{"compound": "amorphous InGaZnO4", "system": "Ga atom (neighbours O at 1.81, 1.85 and 1.87 Å; nearest metal Ga at 3.10 Å; 1.8 Å from the defect) with the most spin in its sphere at an O vacancy (charge +1; the missing O was bonded to 1 In, 1 Ga and 2 Zn; nearest metals Ga at 1.8 Å, Zn at 2.1 Å, Zn at 2.1 Å, In at 2.7 Å and In at 3.2 Å)", "method": "LAK on r2SCAN geometries", "remark": "a learned potential made the glass; this form is never the stable one in HSE06", "s-orbital spin population in the atom's PAW sphere [electrons]": 0.063, "p-projected spin density integrated over the atomic PAW sphere [electrons]": 0.076, "d-projected spin population within the atomic PAW sphere [electrons]": 0.012}
{"compound": "amorphous Ga-Zn oxide (Ga:Zn = 5:1)", "system": "O atom (neighbours Ga at 1.81 Å (which has 3 O), Ga at 1.86 Å (4 O), Zn at 2.03 Å (3 O); 2.88 Å from the defect) at an O vacancy (charge +1; the missing O was bonded to 3 Ga; nearest metals Ga at 1.6 Å, Ga at 1.7 Å, Ga at 2.6 Å, Ga at 3.3 Å and Ga at 3.4 Å)", "method": "HSE06 on r2SCAN geometries", "remark": "a learned potential made the glass; the structure isn't a minimum in HSE06; this form is never the stable one in HSE06", "s-orbital spin population in the atom's PAW sphere [electrons]": 0.005, "p-projected spin density integrated over the atomic PAW sphere [electrons]": 0.103}
{"compound": "amorphous In-Ga-Zn-O (In:Ga:Zn = 1:3:2)", "system": "Ga atom (neighbours O at 1.81, 1.83 and 1.84 Å; nearest metal Ga at 2.77 Å; 1.84 Å from the defect) with the most spin in its sphere at an O vacancy (charge +1; the missing O was bonded to 1 In and 2 Ga; nearest metals Ga at 1.8 Å, Ga at 1.8 Å, In at 2.5 Å, Ga at 3.0 Å and Zn at 3.2 Å)", "method": "LAK on r2SCAN geometries", "remark": "a learned potential made the glass; this form is never the stable one in HSE06", "s-orbital spin population in the atom's PAW sphere [electrons]": 0.052, "p-projected spin density integrated over the atomic PAW sphere [electrons]": 0.091, "d-projected spin population within the atomic PAW sphere [electrons]": 0.016}
{"compound": "amorphous In-Ga-Zn-O (In:Ga:Zn = 1:3:6)", "system": "Zn atom (neighbours O at 1.90 and 1.92 Å; nearest metal Zn at 2.83 Å; 1.67 Å from the defect) with the most spin in its sphere at an O vacancy (charge +1; the missing O was bonded to 1 Ga and 3 Zn; nearest metals Zn at 1.7 Å, Zn at 1.7 Å, Zn at 2.5 Å, Ga at 2.8 Å and Zn at 3.1 Å)", "method": "LAK on r2SCAN geometries", "remark": "a learned potential made the glass; this form is never the stable one in HSE06", "s-orbital spin population in the atom's PAW sphere [electrons]": 0.103, "p-projected spin density integrated over the atomic PAW sphere [electrons]": 0.065, "d-projected spin population within the atomic PAW sphere [electrons]": 0.002}
{"compound": "amorphous In-Ga-Zn oxide (In:Ga:Zn = 1:1:2)", "system": "Zn atom (neighbours O at 1.95, 1.98 and 2.11 Å; nearest metal Zn at 2.73 Å; 2.84 Å from the defect) with the most spin in its sphere at an O vacancy holding one H (charge 0; as H on metal; the missing O was bonded to 1 Ga and 2 Zn; nearest metals Ga at 1.8 Å, Zn at 2.1 Å, Zn at 2.7 Å, Zn at 2.8 Å and Zn at 3.7 Å)", "method": "LAK on r2SCAN geometries", "remark": "a learned potential made the glass; it may ionize in a larger cell; this form is never the stable one in HSE06", "s-orbital spin population in the atom's PAW sphere [electrons]": 0.100, "p-projected spin density integrated over the atomic PAW sphere [electrons]": 0.057, "d-projected spin population within the atomic PAW sphere [electrons]": -0.004}
{"compound": "amorphous Ga-Zn-O with Ga:Zn = 1:5", "system": "Ga atom (neighbours O at 1.85, 1.85 and 1.89 Å; nearest metal Zn at 2.61 Å; 2.51 Å from the defect) with the most spin in its sphere at an O vacancy holding one H (charge 0; as H on metal; the missing O was bonded to 2 Ga and 1 Zn; nearest metals Ga at 1.9 Å, Ga at 2.0 Å, Ga at 2.5 Å, Zn at 2.5 Å and Zn at 3.1 Å)", "method": "HSE06 on r2SCAN geometries", "remark": "a learned potential made the glass; this form is never the stable one in HSE06", "s-orbital spin population in the atom's PAW sphere [electrons]": 0.098, "p-projected spin density integrated over the atomic PAW sphere [electrons]": 0.114, "d-projected spin population within the atomic PAW sphere [electrons]": 0.008}
{"compound": "amorphous In-Ga-Zn oxide (In:Ga:Zn = 4:2:3)", "system": "In atom (neighbours O at 2.08, 2.12, 2.24, 2.26, 2.27 and 2.35 Å; nearest metal In at 2.89 Å; 5.55 Å from the defect) at an O vacancy holding one H (charge 0; as H on metal; the missing O was bonded to 2 In and 1 Zn; nearest metals In at 1.8 Å, Zn at 2.0 Å, In at 2.2 Å, In at 3.5 Å and Ga at 3.5 Å)", "method": "LAK on r2SCAN geometries", "remark": "a learned potential made the glass; it may ionize in a larger cell; this form is never the stable one in HSE06", "s-orbital spin population in the atom's PAW sphere [electrons]": 0.002, "p-projected spin density integrated over the atomic PAW sphere [electrons]": 0.002, "d-projected spin population within the atomic PAW sphere [electrons]": 0.001}
{"compound": "amorphous Ga2O3", "system": "O atom (neighbours Ga at 1.85 Å (which has 4 O), Ga at 1.88 Å (4 O), Ga at 1.92 Å (4 O); 3.63 Å from the defect) at an O vacancy holding one H (charge 0; as H on metal; the missing O was bonded to 3 Ga; nearest metals Ga at 1.7 Å, Ga at 1.9 Å, Ga at 2.1 Å, Ga at 2.8 Å and Ga at 3.1 Å)", "method": "r2SCAN", "remark": "a learned potential made the glass; this form is never the stable one in HSE06", "s-orbital spin population in the atom's PAW sphere [electrons]": 0.012, "p-projected spin density integrated over the atomic PAW sphere [electrons]": 0.052}